According to r2SCAN, the (110) surface of ScMgCu4 (F-43m) has a surface energy per unit area of 1.65 J m-2.